Simulation summary

YLuO3 [I4/mcm]; SevenNet-0 (machine-learned potential); V/N 13.9 A^3/atom
orthorhombic In₂TeP [Imma, no. 74]; DFT (LDA); V/N 25.6 A^3/atom